{"compound": "NaCr3O2F6", "space_group": "P21/c", "method": "r²SCAN", "magnetic moment [μB per atom]": 0.25}
{"compound": "ordered Ca0.5Sr0.5HfO3", "space_group": "Amm2", "method": "MACE-MPA-0 (machine-learned potential)", "lowest zone-centre optic mode frequency (negative when imaginary) [cm-1]": -81.31}